Task: estimate the PBE+D3(BJ) result for trigonal ReMoS2Te2 (P3m1, #156) (+1.6% (0001) biaxial strain).
Answer: (0001) out-of-plane strain -1.103 %

Q: What does PBE give for hexagonal barium oxide BaO (P6_3/mmc, #194)?
A: The softest optical mode frequency at q = 0 (negative if unstable) is 76.25 1/cm, the mean clamped-ion dielectric constant is 3.643, the polarization-averaged long-wavelength refractive index is 1.909 and the double refraction (n_e − n_o) is -0.002.
Measurements on BaO (Fm-3m) find an electronic permittivity of 3.9 (from n squared) and a refractive index of 1.98 (at 589 nm, made by fusion).

Task: estimate the SCAN result for trigonal SrNbAsO6 (P312, #149).
Answer: mean atomic volume 13.6 Å³/atom

Task: estimate the SevenNet-0 (machine-learned potential) result for trigonal MnFe2 intermetallic (P-3m1, #164) (-0.75% (10-10) biaxial strain).
Answer: mean atomic volume 11.2 Å³/atom

Task: estimate the PBEsol result for tetragonal ordered Cs0.5K0.5Br0.5I0.5 (P4mm, #99) (-2% (100) biaxial strain).
Answer: energy relative to the unstrained structure 1.701 meV/atom and average in-plane stress (tensile positive) -0.284 GPa

Q: What does rVV10 give for monoclinic chromium bromide CrBr2 (C2/m, #12) (remark: not the ground state)?
A: The softest optical mode frequency at q = 0 (negative if unstable) is 65.61 1/cm.

Task: estimate the PBEsol result for SrTiNi2Sb2 (R3m).
Answer: lattice constant a 4.256 Å, cell length c 23.76 Å, density ρ 6.634 g/cm^3 and mean nearest-neighbour distance 2.526 Å

Task: estimate the WC result for Li2SnWO6 (P4/m) (at 10 GPa).
Answer: computed minimum vertical band gap 2.650 eV